[r2SCAN] orthorhombic Zr3Nb3Ru10B4 (Amm2): average net Bader charge per Zr atom = 1.71 e, average net Bader charge per Nb atom = 1.28 e, average net Bader charge per Ru atom = -0.76 e, average net Bader charge per B atom = -0.34 e
[r²SCAN+U] triclinic Lu2CuGe4O12 (P-1): average net Bader charge per Lu atom = 2.27 e, average net Bader charge per Cu atom = 1.29 e, average net Bader charge per Ge atom = 2.49 e, average net Bader charge per O atom = -1.32 e
[r2SCAN] orthorhombic BaCu3F9 (Amm2): average net Bader charge per Ba atom = 1.77 e, average net Bader charge per Cu atom = 1.56 e, average net Bader charge per F atom = -0.72 e
[r2SCAN] orthorhombic La3Ni2Cu2Si4 (Immm): average net Bader charge per La atom = 1.51 e, average net Bader charge per Ni atom = -0.52 e, average net Bader charge per Cu atom = -0.57 e, average net Bader charge per Si atom = -0.58 e
[r2SCAN] rhombohedral LaNiCu2 (R3m): average net Bader charge per La atom = 1.40 e, average net Bader charge per Ni atom = -0.59 e, average net Bader charge per Cu atom = -0.41 e
[r2SCAN] tetragonal AcRuIrGe2 (I-4m2): average net Bader charge per Ac atom = 1.75 e, average net Bader charge per Ru atom = -0.50 e, average net Bader charge per Ir atom = -1.05 e, average net Bader charge per Ge atom = -0.10 e
[r²SCAN+rVV10] orthorhombic CuInZrTe3 (Pnma): average net Bader charge per Cu atom = 0.14 e, average net Bader charge per In atom = 0.61 e, average net Bader charge per Zr atom = 1.74 e, average net Bader charge per Te atom = -0.83 e
[r2SCAN] Gd2CoSn4 (Amm2): average net Bader charge per Gd atom = 1.46 e, average net Bader charge per Co atom = -0.59 e, average net Bader charge per Sn atom = -0.58 e
[r2SCAN] Hf2ZrNi3PdAs4 (Pm): average net Bader charge per Hf atom = 1.69 e, average net Bader charge per Zr atom = 1.63 e, average net Bader charge per Ni atom = -0.20 e, average net Bader charge per Pd atom = -0.59 e, average net Bader charge per As atom = -0.95 e
[r2SCAN] Sr2CeZrO6 (P21/c): average net Bader charge per Sr atom = 1.61 e, average net Bader charge per Ce atom = 2.32 e, average net Bader charge per Zr atom = 2.64 e, average net Bader charge per O atom = -1.37 e
[r²SCAN+rVV10] cubic RbSrCl3: average net Bader charge per Rb atom = 0.92 e, average net Bader charge per Sr atom = 1.61 e, average net Bader charge per Cl atom = -0.84 e
[r²SCAN+U] orthorhombic UMo2O8 (Pban): average net Bader charge per U atom = 2.93 e, average net Bader charge per Mo atom = 2.78 e, average net Bader charge per O atom = -1.06 e